DFT results

formula & symmetry & functional & average distance between each Co atom and its closest neighbour [Å] \\
\hline
Mn2Co3NiAu2N & Fmm2 & PBEsol & 1.911 \\
Mn2CoNi3Au2N & Fmm2 & PBEsol & 1.878 \\